## KAsF4 (space group C2)
r2SCAN results
remark: without LO-TO splitting
highest phonon wavenumber at q = 0 (without LO–TO splitting): 619 1/cm

## orthorhombic Hf2BiNaO6 (space group Imm2), under uniaxial strain of -2% in the [001] direction
PBEsol results
remark: without LO-TO splitting
highest phonon wavenumber at q = 0 (without LO–TO splitting): 792 1/cm

## tetragonal Ni2CuW (space group I-4m2), in the unit cell of WPtNi2
PBEsol results
remark: without LO-TO splitting
highest phonon wavenumber at q = 0 (without LO–TO splitting): 215 1/cm

## rhombohedral ZnHgSSe (space group R3m), under biaxial strain of -1% in the (0001) plane
optPBE-vdW results
remark: without LO-TO splitting
highest phonon wavenumber at q = 0 (without LO–TO splitting): 275 1/cm